Calculations on Ti6Ir5Ge (space group C2/m) with r2SCAN yield a mean atoms-in-molecules (AIM) charge on Ti of 1.45 e, a mean atoms-in-molecules (AIM) charge on Ir of -1.57 e and a mean atoms-in-molecules (AIM) charge on Ge of -0.87 e.
With r2SCAN+rVV10, we obtain for La4N2Te3 (space group C2/m) a mean atoms-in-molecules (AIM) charge on La of 1.78 e, a mean atoms-in-molecules (AIM) charge on N of -1.67 e and a mean atoms-in-molecules (AIM) charge on Te of -1.26 e.
With r2SCAN+U, we obtain for Na2LiNpCl8 (space group P2/m) a mean atoms-in-molecules (AIM) charge on Na of 0.89 e, a mean atoms-in-molecules (AIM) charge on Li of 0.92 e, a mean atoms-in-molecules (AIM) charge on Np of 2.42 e and a mean atoms-in-molecules (AIM) charge on Cl of -0.64 e.
Calculations on Y4GeN3 (space group P63/mmc) with r2SCAN yield a mean atoms-in-molecules (AIM) charge on Y of 1.83 e, a mean atoms-in-molecules (AIM) charge on Ge of -1.34 e and a mean atoms-in-molecules (AIM) charge on N of -2.00 e.
With r2SCAN, we obtain for Mg4RhPtIn2 (space group P-6m2) a mean atoms-in-molecules (AIM) charge on Mg of 1.50 e, a mean atoms-in-molecules (AIM) charge on Rh of -2.79 e, a mean atoms-in-molecules (AIM) charge on Pt of -2.93 e and a mean atoms-in-molecules (AIM) charge on In of -0.15 e.
Calculations on Ba3TiNb4O15 (space group P4bm) with r2SCAN yield a mean atoms-in-molecules (AIM) charge on Ba of 1.64 e, a mean atoms-in-molecules (AIM) charge on Ti of 2.32 e, a mean atoms-in-molecules (AIM) charge on Nb of 2.87 e and a mean atoms-in-molecules (AIM) charge on O of -1.25 e.
Calculations on Ba2Au2Al (space group C2/m) with r2SCAN yield a mean atoms-in-molecules (AIM) charge on Ba of 1.19 e, a mean atoms-in-molecules (AIM) charge on Au of -1.80 e and a mean atoms-in-molecules (AIM) charge on Al of 1.22 e.
Calculations on Y2MgPd3Ge4 (space group P-4m2) with r2SCAN yield a mean atoms-in-molecules (AIM) charge on Y of 1.76 e, a mean atoms-in-molecules (AIM) charge on Mg of 1.58 e, a mean atoms-in-molecules (AIM) charge on Pd of -1.00 e and a mean atoms-in-molecules (AIM) charge on Ge of -0.53 e.
Calculations on CaYAg3 (space group Cmcm) with r2SCAN yield a mean atoms-in-molecules (AIM) charge on Ca of 1.30 e, a mean atoms-in-molecules (AIM) charge on Y of 1.71 e and a mean atoms-in-molecules (AIM) charge on Ag of -1.00 e.
With r2SCAN+rVV10, we obtain for KPdCl3 (space group C2/m) a mean atoms-in-molecules (AIM) charge on K of 0.87 e, a mean atoms-in-molecules (AIM) charge on Pd of 0.67 e and a mean atoms-in-molecules (AIM) charge on Cl of -0.51 e.
With r2SCAN+rVV10, we obtain for Na2YAcSe4 (space group P2/m) a mean atoms-in-molecules (AIM) charge on Na of 0.86 e, a mean atoms-in-molecules (AIM) charge on Y of 1.98 e, a mean atoms-in-molecules (AIM) charge on Ac of 1.97 e and a mean atoms-in-molecules (AIM) charge on Se of -1.42 e.
Calculations on ScV5Ru6 (space group Cmmm) with r2SCAN yield a mean atoms-in-molecules (AIM) charge on Sc of 1.50 e, a mean atoms-in-molecules (AIM) charge on V of 1.10 e and a mean atoms-in-molecules (AIM) charge on Ru of -1.16 e.
Calculations on Sc2Co3Si (space group R-3m) with r2SCAN yield a mean atoms-in-molecules (AIM) charge on Sc of 1.49 e, a mean atoms-in-molecules (AIM) charge on Co of -0.79 e and a mean atoms-in-molecules (AIM) charge on Si of -0.62 e.
Calculations on LiTlP2O7 (space group P21) with r2SCAN yield a mean atoms-in-molecules (AIM) charge on Li of 0.92 e, a mean atoms-in-molecules (AIM) charge on Tl of 1.84 e, a mean atoms-in-molecules (AIM) charge on P of 3.88 e and a mean atoms-in-molecules (AIM) charge on O of -1.50 e.
With r2SCAN, we obtain for ordered Hf0.5Ti0.5Rh (space group Cmcm) a mean atoms-in-molecules (AIM) charge on Hf of 1.62 e, a mean atoms-in-molecules (AIM) charge on Ti of 1.41 e and a mean atoms-in-molecules (AIM) charge on Rh of -1.51 e.
Calculations on PtTi3Se6 (space group R-3) with r2SCAN yield a mean atoms-in-molecules (AIM) charge on Pt of 0.05 e, a mean atoms-in-molecules (AIM) charge on Ti of 1.63 e and a mean atoms-in-molecules (AIM) charge on Se of -0.82 e.
Calculations on CsRbTl2Cl8 (space group I-4) with r2SCAN+rVV10 yield a mean atoms-in-molecules (AIM) charge on Cs of 0.88 e, a mean atoms-in-molecules (AIM) charge on Rb of 0.88 e, a mean atoms-in-molecules (AIM) charge on Tl of 1.37 e and a mean atoms-in-molecules (AIM) charge on Cl of -0.56 e.
Calculations on TiCuAu2 (space group Pmmn) with r2SCAN yield a mean atoms-in-molecules (AIM) charge on Ti of 1.59 e, a mean atoms-in-molecules (AIM) charge on Cu of 0.10 e and a mean atoms-in-molecules (AIM) charge on Au of -0.84 e.
With r2SCAN, we obtain for Cu6NiGeS8 (space group F-43m) a mean atoms-in-molecules (AIM) charge on Cu of 0.62 e, a mean atoms-in-molecules (AIM) charge on Ni of 0.69 e, a mean atoms-in-molecules (AIM) charge on Ge of 1.37 e and a mean atoms-in-molecules (AIM) charge on S of -0.72 e.
Calculations on Na3PdAs3 (space group C2/m) with r2SCAN yield a mean atoms-in-molecules (AIM) charge on Na of 0.82 e, a mean atoms-in-molecules (AIM) charge on Pd of -0.37 e and a mean atoms-in-molecules (AIM) charge on As of -0.70 e.
With r2SCAN, we obtain for FeTi3S6 (space group R-3) a mean atoms-in-molecules (AIM) charge on Fe of 1.11 e, a mean atoms-in-molecules (AIM) charge on Ti of 1.75 e and a mean atoms-in-molecules (AIM) charge on S of -1.06 e.
With r2SCAN, we obtain for Sr4Sn4O11 (space group P1) a mean atoms-in-molecules (AIM) charge on Sr of 1.61 e, a mean atoms-in-molecules (AIM) charge on Sn of 2.23 e and a mean atoms-in-molecules (AIM) charge on O of -1.40 e.
With r2SCAN+U, we obtain for CsCdNpI6 (space group C2) a mean atoms-in-molecules (AIM) charge on Cs of 0.86 e, a mean atoms-in-molecules (AIM) charge on Cd of 0.94 e, a mean atoms-in-molecules (AIM) charge on Np of 1.87 e and a mean atoms-in-molecules (AIM) charge on I of -0.61 e.
With r2SCAN+rVV10, we obtain for CuAsCl (space group R-3m) a mean atoms-in-molecules (AIM) charge on Cu of 0.59 e, a mean atoms-in-molecules (AIM) charge on As of 0.00 e and a mean atoms-in-molecules (AIM) charge on Cl of -0.60 e.
With r2SCAN, we obtain for ordered In0.625Ga0.375 (space group Cmmm) a mean atoms-in-molecules (AIM) charge on In of 0.03 e and a mean atoms-in-molecules (AIM) charge on Ga of -0.05 e.
Calculations on NbPd9Zn2 (space group P4/mmm) with r2SCAN yield a mean atoms-in-molecules (AIM) charge on Nb of 1.57 e, a mean atoms-in-molecules (AIM) charge on Pd of -0.29 e and a mean atoms-in-molecules (AIM) charge on Zn of 0.54 e.
With r2SCAN+rVV10, we obtain for Sr2GeTe4 (space group Ama2) a mean atoms-in-molecules (AIM) charge on Sr of 1.49 e, a mean atoms-in-molecules (AIM) charge on Ge of 0.43 e and a mean atoms-in-molecules (AIM) charge on Te of -0.85 e.
Calculations on AgAu3Ga (space group P21/m) with r2SCAN yield a mean atoms-in-molecules (AIM) charge on Ag of 0.18 e, a mean atoms-in-molecules (AIM) charge on Au of -0.29 e and a mean atoms-in-molecules (AIM) charge on Ga of 0.69 e.
With r2SCAN+rVV10, we obtain for LiSn2Br6 (space group Pnnm) a mean atoms-in-molecules (AIM) charge on Li of 0.91 e, a mean atoms-in-molecules (AIM) charge on Sn of 1.32 e and a mean atoms-in-molecules (AIM) charge on Br of -0.59 e.
With r2SCAN, we obtain for CaZn2GaAl (space group Imm2) a mean atoms-in-molecules (AIM) charge on Ca of 1.38 e, a mean atoms-in-molecules (AIM) charge on Zn of -0.59 e, a mean atoms-in-molecules (AIM) charge on Ga of -1.22 e and a mean atoms-in-molecules (AIM) charge on Al of 1.01 e.
With r2SCAN+rVV10, we obtain for C10H9IO2S (space group P-1) a mean atoms-in-molecules (AIM) charge on C of 0.03 e, a mean atoms-in-molecules (AIM) charge on H of 0.07 e, a mean atoms-in-molecules (AIM) charge on O of -1.25 e, a mean atoms-in-molecules (AIM) charge on S of 1.38 e and a mean atoms-in-molecules (AIM) charge on I of 0.15 e.
With r2SCAN, we obtain for Na3ScF7 (space group Cm) a mean atoms-in-molecules (AIM) charge on Na of 0.91 e, a mean atoms-in-molecules (AIM) charge on Sc of 2.24 e and a mean atoms-in-molecules (AIM) charge on F of -0.71 e.